Simulation summary

compound	space group	method	optical reflectivity R at 450 nm [%]	optical reflectivity R at 550 nm [%]	optical reflectivity R at 633 nm [%]	optical reflectivity R at 650 nm [%]
Ti8FeZn3	P4/mmm	r2SCAN	54	56	61	61
Ba6RhAu	C2/m	r²SCAN+rVV10	46	46	52	53
YPdPt2	P4/mmm	r2SCAN	56	56	52	50
RaCeMn2O5 (radium cerium manganese oxide)	No. 123	r²SCAN+U	15	13	11	10
intermetallic Mg2Ni2RhZn5	No. 127	r2SCAN	43	52	53	53
intermetallic Ca12PtZn6	No. 204	r2SCAN	58	64	69	70
In1 P1 Sb1 Sr2	No. 11	r²SCAN+rVV10	36	30	33	33
intermetallic Y2Ru3Pd	No. 166	r2SCAN	60	69	68	68